Calculated properties

compound; space group; system; method; result
ScPd5Sb; P4/mmm; neutral Pd vacancy (12-fold site), 28-atom cell; r2SCAN meta-GGA; "average displacement of first-nearest-neighbor atoms away from the defect site -0.026 Å; maximum host-atom displacement Δr_max 0.032 Å"
PbZrF6; -; (110) film, about 9 Å thick, with Cl for the outermost F; r2SCAN meta-GGA; electron affinity 3.5 eV
trigonal Y3RuAl3Sn2; P31m; neutral Y vacancy (V_Y), 27-atom supercell, elemental reference states; PET-OMAD-S (machine-learned potential); formation energy 3.2 eV
V2Mn3Al; P4/mmm; Re substituting for Mn (next to 6 Mn and 8 V), 1 in 12; PBEsol+DMFT; "largest paramagnetic-state d-shell local moment at long times 0.678 μ_B; largest equal-time local magnetic moment of any d shell 2.036 μ_B"